Calculated properties

Crystal	Case	Method	Remark	Defect level above the Si0.25Ge0.75 VBM for a change of charge from 0 to -1 with atoms frozen in the initial-state geometry [eV]	Reorganization energy in the final charge state, q = 0 → -1 [eV]	Defect level above the Si0.25Ge0.75 VBM for a change of charge from -1 to 0 with atoms frozen in the initial-state geometry [eV]	Reorganization energy in the final charge state, q = -1 → 0 [eV]	Mass-weighted displacement ΔQ between charge states 0 and -1 [amu^½ Å]
interstitial H near the interface of SiO2 on relaxed Si0.25Ge0.75(001)	within amorphous SiO2, 2.8 Å off interface 2, attached to 1 Ge in charge state q = +1, to 1 H in charge state q = -1	HSE	one site in one model; the defect moves or rebonds away from this site; this method missed its lab check	0.77	0.51	-0.19	0.45	4.4